With B2GP-PLYP-D3(BJ)//ωB97X-D3(BJ), we obtain for the gas-phase dissociation SiCpF2 → SiCpF + F (remark: not checked against measurements) a D_0 of 4.33 eV.
Calculations on the reaction RuF2* → RuF* + F* on Al-terminated RuAl(100) with harmonic transition-state theory on r2SCAN+rVV10//rev-vdW-DF2 (remark: the same calculation in rev-vdW-DF2 missed its lab check on barriers; the barrier may be too low, as DFT didn't follow the whole path; an earlier saddle may be higher) yield a log10 kf(200 °C) in s⁻¹ of 10.6, a log10 kf(300 °C) in s⁻¹ of 11.1, a log10 kf(400 °C) in s⁻¹ of 11.4 and a log10 of the reverse rate constant in s⁻¹ at 300 °C, per site at unit coverages of 9.8.
With r2SCAN ΔSCF, we obtain for an O atom (neighbours In at 2.04 Å (which has 5 O), In at 2.07 Å (4 O), In at 2.25 Å (4 O); 3.54 Å from the defect) at an O vacancy (charge 0; the missing O was bonded to 2 In and 1 Ga; nearest metals In at 1.8 Å, In at 2.3 Å, Ga at 2.6 Å, Ga at 3.0 Å and Ga at 3.3 Å) in amorphous In-Ga-Zn oxide (In:Ga:Zn = 3:2:1) (remark: not checked against measurements; a learned potential made the glass; it may ionize in a larger cell) an O 1s BE shift vs. mean O BE of the defect-free film of -0.52 eV.
Calculations on the reaction IrH2F(g) + e⁻ → IrH2⁻(g) + F(g) with CCSD(T)//ωB97X-D3(BJ) (remark: not checked against measurements; a ground state's spin is unsure) yield a thermodynamic energy threshold E_thr at 0 K of 2.93 eV.